GGA-PBEsol gives cubic GaSb (-2% biaxial strain parallel to (001)) a volume per atom of 27.9 Å3/atom.

rev-vdW-DF2 gives As1 Au1 Cl1 Tl1 [P3m1] (at a pressure of 2 GPa) (remark: doubtful) an average vF of 3.188 10⁵ m/s.

SevenNet-0+D3(BJ) (machine-learned potential) predicts that Sc2GaAlO6 [R3] has a lowest optical phonon frequency at Γ (imaginary shown as negative) of 177.7 1/cm.

GGA-PBE predicts that Ge4 Na2 Ni3 Pd3 [P6/mmm] has a unit cell dimension a of 5.559 Å, a c-axis length of 7.519 Å, a calculated density of 6.864 g/cm³, an average nearest-neighbor distance of 2.567 Å, a smallest first-neighbour distance of germanium of 2.388 Å and a maximum distance from Ge to its first-shell neighbors of 2.557 Å.

GGA-PBEsol predicts that Ta2O5 [Pmmn] (+1% biaxial strain in the (100) plane, other dimensions held) has an average nearest-neighbor distance of 1.919 Å, a smallest first-neighbour distance of oxygen of 1.881 Å and a maximum distance from O to its first-shell neighbors of 2.216 Å.

r²SCAN gives C3 Ge2 Si4 Ta1 [P3m1] (at a pressure of 2 GPa) a calculated band gap of 0.00 eV.

LDA predicts that rhombohedral perovskite BiAlO3 (-2.25% biaxial strain parallel to (0001)) has a calculated band gap of 2.59 eV.

GGA-PBE gives Ge1 Ni1 Y1 [Pnma] a net spin moment of 0.00 Bohr magnetons per atom.